{"formula": "ZrSnSe4", "sg": "Cmc2_1, #36", "case": "atomically thin sheet, 3 monolayers", "xc": "PET-MAD-S 1.6+D3(BJ) (machine-learned potential)", "energy of cleavage [J m-2]": 0.32}